First-principles data

Compound & Symmetry & Case & Theory & Result \\
\hline
TeS2 & R-3m & +3.6% uniaxial strain along [11-20] & rev-vdW-DF2 & lowest ω_opt(Γ) (< 0 if imaginary) 70.25 cm-1 \\
lutetium tungsten oxide (LuWO4) & P2/c & - & PET-OMAD-S (machine-learned potential) & lowest ω_opt(Γ) (< 0 if imaginary) 57.07 cm-1 \\
Nb-Ru-Al compound NbRu2Al & Fm-3m & +0.5% [111] uniaxial strain & r²SCAN & lowest ω_opt(Γ) (< 0 if imaginary) 201.8 cm-1 \\
Ca4Nb2O9 & P63/m & - & r²SCAN & lowest ω_opt(Γ) (< 0 if imaginary) -75.20 cm-1; average ε_∞ 3.639; static refractive index n(0) averaged over directions 1.908; extraordinary minus ordinary refractive index -0.129 \\